We ran HSE06 on the point defect Ta_Al in w-AlN (charge 0, spin 1, about C3v symmetry, nucleus: Ta with 5 N at 2.04 to 2.65 Å, part of the defect and with the most spin) (remark: transition-metal guests' couplings missed their lab check; much of the isotropic part may be the PAW potential's error; the PAW potential made test molecules' isotropic parts too large; the orbital term is left out, and may be large; the isotropic part lacks core polarization; in a test radical the isotropic part was over 25% off the all-electron value) and found that its tantalum-181 hyperfine A-tensor principal value closest to zero is -268 MHz, its ¹⁸¹Ta hyperfine matrix eigenvalue with the middle absolute value is -343 MHz and its largest-magnitude principal value of A(¹⁸¹Ta) is -343 MHz.